First-principles data

compound  space group  functional  volume [Å^3/atom]
Hf2WSiO8  Pm  GGA-PBEsol  10.9